DFT results

## ordered MgSi0.5Ge0.5O3 (space group P1), +1.5% axial strain in the [001] direction
r²SCAN results
theoretical band gap: 1.26 eV

## RbAgHgSe2 (space group I-4m2)
PBEsol results
c44: 6.72 GPa
Poisson's ratio (Voigt–Reuss–Hill average): 0.340
longitudinal sound velocity v_l (polycrystalline): 2.456 km/s
transverse elastic wave velocity in the polycrystal: 1.209 km/s
Θ_D (elastic): 135.6 K

## InGd3O (space group Pm-3m)
r²SCAN results
average volume per atom: 22.8 A^3/atom

## GeSiCSn (space group I212121), +2% uniaxial strain along [010], other dimensions held
HSE06 results
electron effective mass m*: 0.36 m_e